Calculated properties

* B4 Fe1 Ta2 W2 (space group C2/m, #12): r²SCAN largest atomic magnetic moment 1.88 Bohr magnetons, spontaneous magnetization 0.23 T, magnitude of the spin polarisation P at the Fermi energy 25 %, energy by which FM order is favored over the best competing order 7 meV per magnetic atom
* Ba1 O12 Si4 V2 (space group C2/m, #12): r2SCAN+U (remark: the magnetic order is undecided) largest atomic magnetic moment 1.51 Bohr magnetons, spontaneous magnetization 0.00 T, energy by which FM order is favored over the best competing order 0.0 meV per magnetic atom
* Sr6PbFe4O10Cl6 (space group P4/mmm): r2SCAN+U largest atomic magnetic moment 3.78 Bohr magnetons, spontaneous magnetization 0.00 T, energy by which FM order is favored over the best competing order -298 meV per magnetic atom
* Ba2 Cu1 Nb1 O6 (space group Fm3̄m, #225): r2SCAN+U largest atomic magnetic moment 0.96 Bohr magnetons, spontaneous magnetization 0.00 T, energy by which FM order is favored over the best competing order -95 meV per magnetic atom